First-principles data

wurtzite GaN (P63mc), Mn on Ga's site next to interstitial F, charge 0, spin 3/2, about Cs symmetry; DD-PBE0 on HSE06 geometries; total spin population on the F atoms 0.01 electrons; total spin population on the Ga atoms 0.08 electrons; total spin population on the Mn atoms 3.14 electrons; total spin population on the N atoms -0.23 electrons
bare, unpassivated (-111) surface of the monoclinic polymorph of HfO2, Mg atom (bonded to 3 C, and to 3 O of the surface) of intact adsorbed MgCp2, coverage = 0.76/nm2; PBEsol ΔSCF on r2SCAN+rVV10 geometries (remark: its lab check passed, but had no case like this; partly dissociated, with a bond stretched by over 18%; its calibration, in a metal, may not carry over); Mg 2p3/2 binding energy (referenced to the vacuum level of the adsorbate-free surface, calibrated to one measured line) 55.22 eV
substitutional In on an Hf site near the amorphous HfO2/amorphous In3GaZn2O8 interface, 8-coordinated site (all O) in amorphous HfO2, 2.1 Å away from interface 1; TASK (remark: one site in one model; one charge is only metastable; the same calculation in HSE06 missed its lab check); 0/-1 CTL referenced to the VBM of amorphous In3GaZn2O8 -0.29 eV
hydroxylated (101) face of α-cristobalite SiO2 with 4.9 OH nm⁻² present as single silanols, band of the symmetric C-H stretch of CH3 bonded to C (4 modes per cell) at the reacting site after the step O-SiMe3* + [AlMe2(OiPr)]2 → O-Al2Me3(OiPr)2* + SiMe4 (earlier: SiMe3(NMe2) binds at O-H and loses NMe2 as HNMe2), 1.6 nm² per periodic cell; PBEsol (remark: not checked against measurements; the product may have lower forms); surface-normal component of the infrared intensity per cell 9.1 km/mol
H-terminated (110) face of diamond, reaction NH2(g) + H* → NH3(g) (abstraction by a radical) at a surface C atom, in-plane supercell area 1.07 nm²; rev-vdW-DF2//r2SCAN+rVV10 (remark: r2SCAN+rVV10 missed its lab check on barriers); activation energy from the adsorbed state 0.01 eV; transition-state energy relative to the separated reactants -0.25 eV; reverse activation energy from the adsorbed products 0.67 eV; overall energy barrier including desorption (largest rise from any state to a later one) 0.23 eV
the reaction cyclo[CCHCHCH(O)CHCH]* → cyclo[CCCHCH(O)CHCH]* + H* on Ir(100); optB88-vdW//rev-vdW-DF2 (remark: not checked against measurements); reaction energy relative to isolated adsorbed species, without coadsorbate interactions 0.02 eV
1L AlGaSe3 (α-In2Se3 prototype, bottom→top Se-Al-Se-Ga-Se), relaxed from a polar starting structure with the fourfold-coordinated metal at the bottom and the sixfold-coordinated one on top; r2SCAN+rVV10 (remark: not checked against measurements; another form is lower than the polar one); E_VBM − E_vac(top) at 0.28 of the way from Γ to M -6.387 eV; E_CBM(M) − E_vac (top side) -4.961 eV
Cl on O's site in amorphous In-Ga-Zn oxide (In:Ga:Zn = 3:2:1), at an O site originally bonded to Ga at 1.86 Å, Ga at 1.95 Å, In at 2.15 Å; r²SCAN (remark: a learned potential made the glass; not checked against measurements; one site in one model; includes a lasting rearrangement of the glass); Fermi level, counted upwards from the conduction band minimum, at which the ion takes two electrons and parts into a neutral O vacancy and a distant ion (charge +1) 1.17 eV
calcium and titanium co-doped AlN, hexagonal BN-like polymorph with planarity enforced, 16.7% and 16.7% of cation sites respectively, on a wurtzite-phase (0001) template at -2% epitaxial strain, single quasirandom Al32Ca8Ti8N48 supercell; HSE06 on r2SCAN+rVV10 geometries (remark: not checked against measurements); total energy relative to the wurtzite-structure film 479.7 meV per formula unit
single Ge vacancy in the near-interface region of Al2O3 on (001)-oriented Ge, on the Ge side, 4.7 Å from interface 1 (Al2O3 on the top (001) face of Ge), site with 4 Ge nearest neighbors; HISS (remark: one site in one model; not converged with the cell's size; the same calculation in HSE06 missed its lab check); trap energy ET − EV for the 0/-2 transition, referenced to the Ge valence band 0.12 eV; trap energy ET − EV for the -2/-3 transition, referenced to the Ge valence band 0.71 eV
H_i near the a-Y2O3/a-SiO2 interface, in a-Y2O3, 5.6 Å from interface 2, nearest neighbours 1 O + 1 Y (q = +1) and 4 Y (q = -2); HSE06 (remark: one site in one model; its depth differs with its charge); net spin magnetic moment in charge state -1 0.00 μ_B; H–Y bond length, the shortest bond of the H atom, in charge state -1 2.242 Å; intrinsic atomic orbital (IAO) partial charge of H in charge state -1 -0.34 e
hydroxylated bixbyite In2O3(111), with 3.4 bridging OH per nm², reaction O-Sn(tBu)(NMe2)2* + H2O → O-Sn(tBu)(NMe2)(OH)* + HNMe2 (co-reactant's ligand exchange; following O-H* + Sn(tBu)(NMe2)3 → O-Sn(tBu)(NMe2)2* + HNMe2; the grafted Sn is bonded to one O of the surface), 1.78 nm² cell; rev-vdW-DF2//r2SCAN+rVV10 (remark: not checked against measurements); pre-reaction adsorption energy, negative when bound -0.73 eV; net reaction energy including product desorption, from separated reactants to separated products -0.02 eV; overall reaction energy at the best site found, separated reactants to separated products -0.22 eV; reaction energy to the adsorbed product state, referenced to the separated reactants, before desorption -0.27 eV; E_des of the gaseous product 0.24 eV
shorted capacitor of tetragonal (P4mm) BaTiO3 (001) on SrO-ended SrRuO3(001) and under Pd(001), 17 cation planes thick, ending in TiO2, cubic perovskite SrRuO3 and fcc Pd strained to fit the film, abrupt single-domain model, polarized away from the top interface, at the interface that the polarization points toward; r2SCAN+rVV10 (remark: not checked against measurements); number of contacts per unit area between film Ti and electrode Sr atoms 25.4 per nm²; d_min(Ti_film–Sr_electrode) 3.40 Å; avg. contact length, film Ti to electrode Sr 3.40 Å; number of contacts per unit area between film Ba and electrode Sr atoms 6.4 per nm²; d_min(Ba_film–Sr_electrode) 3.99 Å; avg. contact length, film Ba to electrode Sr 3.99 Å
bare, unpassivated (-111) surface of the monoclinic polymorph of ZrO2, Si atom (bonded to 3 Cl and Si, and to O of the surface) of intact adsorbed Si2Cl6, coverage = 0.75/nm2; HSE06 ΔSCF on r2SCAN+rVV10 geometries (remark: not checked against measurements; at best metastable, as a reacted form is lower); Si 2p3/2 CLS vs. the Si site with 3 Cl and one Si as bonded neighbors in gas-phase Si2Cl6 -1.58 eV
aqueous cleavage of the Si-Si bond of SiH(OSiH3)2-SiH3 (a cluster model of silicon's native oxide) by water (helped by NH3), microsolvated by 3 extra waters, 1 mol/L etchant, associative route; ωB97M-V/SMD//B3LYP-D4 (remark: this method missed its lab check; in ωB97M-V/SMD it lies below a neighboring minimum, so is no barrier from that side); Gibbs energy ΔG of transition state 3 (hydrogen transfer step) with respect to infinitely separated reactants at 25 °C 15.8 kJ mol⁻¹
F-covered anatase TiO2(101) surface with 5.2 nm⁻² terminal and 5.2 nm⁻² bridging F, C atom (bonded to H and 2 C; one of 3 alike) of intact adsorbed pyridine, coverage = 0.86/nm2; HSE06 ΔSCF on r2SCAN+rVV10 geometries (remark: its lab check passed, but had no case like this); C 1s binding energy (referenced to the vacuum level of the adsorbate-free surface, calibrated to one measured line) 291.63 eV